The reaction Si2Cl6(g) → Si2Cl5* + Cl* (dissociative adsorption) at two bonded surface atoms (bare Si and bare Si) on otherwise H-covered Si(110) (1.25 nm² cell) was studied in RPBE//r²SCAN+rVV10 (remark: not checked against measurements), where its energy change on reactant adsorption (adsorbed minus separated) equals 0.25 eV and its reaction energy ΔE_r with respect to the isolated reactants equals -0.82 eV.
Within rev-vdW-DF2//r²SCAN+rVV10, the reaction O-AlMe(OiPr)* + H → O-Al(OiPr)(CH2)* + H2 (hydrogen abstraction by a radical; following O-H* + AlMe2(OiPr) → O-AlMe(OiPr)* + CH4; the grafted Al is bonded to one O and one OH of the surface) on silanol-terminated SiO₂(101) in the α-cristobalite structure, α_OH = 4.9 OH/nm² (single silanols only) (periodic surface cell, 1.63 nm²) (remark: not checked against measurements) is found to have an energy of adsorption before reaction, with negative values for bound states of -0.08 eV, an energy change on going from the separated reactants to the separated products of -0.21 eV, a reaction energy from separated reactants to adsorbed products, before desorption of -0.29 eV and an energy cost of desorbing the gaseous product from the surface of 0.08 eV.
Within r²SCAN+rVV10, the reaction O-H* + RuCp2 → O-Ru(C5H5)* + CpH (first ligand exchange) on hydroxylated m-HfO₂(-111) (2.3 terminal OH nm⁻², 2.3 bridging OH nm⁻²) (periodic surface cell, 1.31 nm²) (remark: not checked against measurements; the reference surface relaxed to a lower form) is found to have an energy of adsorption before reaction, with negative values for bound states of -0.80 eV, an energy change on going from the separated reactants to the separated products of 2.17 eV, an energy change from the separated reactants to the separated products, at the energetically preferred site found of 0.76 eV, a reaction energy from separated reactants to adsorbed products, before desorption of 0.55 eV and an energy cost of desorbing the gaseous product from the surface of 1.62 eV.
Within RPBE//r²SCAN+rVV10, the reaction H(g) + H* → H2(g) (abstraction by a radical) at a surface Si atom on H-covered Si(001)-2×1, with one C atom just under the site (2.36 nm² cell) (remark: not checked against measurements) is found to have an energy of adsorption before reaction, with negative values for bound states of 0.09 eV, an energy change on going from the separated reactants to the separated products of -1.16 eV, a reaction energy from separated reactants to adsorbed products, before desorption of -1.14 eV and an energy cost of desorbing the gaseous product from the surface of -0.02 eV.